First-principles data

Task: estimate the transition-state theory on r2SCAN+rVV10 (no better than guessing on published processes) result for the initial uptake of HfCl4 with no inhibitor on TiN(111) bearing a full monolayer of O on the next N sites, one third of them capped with H, vs. amorphous SiO2 at 4.1 OH/nm² (precursor at 10 Pa) (remark: this method missed its lab check on sticking probabilities; first steps on ideal surfaces, not a film's selectivity; one patch of a glass that a learned potential made; the slab has a lower form; this approach missed its lab check on selectivity; uptake on oxidised TiN may be too high).
Answer: base-10 logarithm of the oxidized-TiN-to-SiO2 uptake rate ratio at 150 °C 0.0, base-10 logarithm of the oxidized-TiN-to-SiO2 uptake rate ratio at 250 °C 0.0 and base-10 logarithm of the oxidized-TiN-to-SiO2 uptake rate ratio at 350 °C 0.0